Computed values

formula & space group & system & method & surface energy γ [J/m^2] \\
\hline
Cu2HgSiTe2S2 & C2 & (101) surface & r²SCAN & 0.34 \\